Calculated properties

compound & case & functional & remark & molecular adsorption energy (negative if bound) [eV] \\
\hline
dried amorphous SiO2, with strained, exposed Si and 1.4 free OH per nm² & SiH3Cl adsorbed, 1.45 nm² cell & r2SCAN+rVV10 & not checked against measurements; one patch of a glass that a learned potential made; the slab has a lower form & -0.49 \\
bare Ru(0001) slab & tricarbonyl(trimethylenemethane)ruthenium adsorbed on a full inhibitor layer of butanal (bound by butanal → C4H7O* + ½ H2; 3.8 per nm²), 1.57 nm² supercell & rev-vdW-DF2//r2SCAN+rVV10 & not checked against measurements & -0.52 \\
non-crystalline Si$_{3}$N$_{4}$ with 4.3 surface NH$_{2}$ and 4.3 surface NH per square nanometer & bis(ethylbenzene)molybdenum adsorbed on a full inhibitor layer of acetylacetone (enol) (bound by Hacac + NH2* → C5H7O2* + NH3; 3.4 per nm²), less one molecule per cell,, 1.16 nm² supercell & rev-vdW-DF2//r2SCAN+rVV10 & not checked against measurements; crowded by its periodic images; one patch of a glass that a learned potential made; the slab has a lower form & -0.86 \\
TiN(100) (clean surface) & tricarbonyl(trimethylenemethane)ruthenium adsorbed on a full inhibitor layer of CF3COOH (bound by CF3COOH → C2O2F3* + ½ H2; 5.6 per nm²), less one molecule per cell,, 1.78 nm² supercell & rev-vdW-DF2//r2SCAN+rVV10 & not checked against measurements; its electronic state is in doubt & -0.48 \\
adsorbate-free amorphous HfO$_{2}$ & tetrakis(ethylmethylamido)hafnium adsorbed, 1.19 nm² supercell & optB88-vdW//r2SCAN+rVV10 & not checked against measurements; crowded by its periodic images; one patch of a glass that a learned potential made; the adsorbed molecule has a nearly broken bond & -3.57 \\
W(110)-(2×1)-O (0.5 ML, threefold hollow sites) & tetrakis(dimethylamido)hafnium adsorbed, 1.13 nm² supercell & r2SCAN+rVV10 & not checked against measurements; the adsorbed molecule has a nearly broken bond & -3.06 \\
a-Al$_{2}$O$_{3}$ (7.2 OH/nm²) & Mo(CO)6 adsorbed on a full inhibitor layer of ethanol (bound by EtOH + OH* → C2H5O* + H2O; 5.4 per nm²), less one molecule per cell,, 1.11 nm² supercell & HSE06-D3(BJ)//r2SCAN+rVV10 & not checked against measurements; one patch of a glass that a learned potential made; the slab has a lower form & -0.81 \\
bare Mo(110) & MoCl5 adsorbed on a full inhibitor layer of trimethylamine (bound by NMe3 → C3H8N* + ½ H2; 3.3 per nm²), less one molecule per cell,, 1.54 nm² cell & r2SCAN+rVV10 & not checked against measurements & -5.85 \\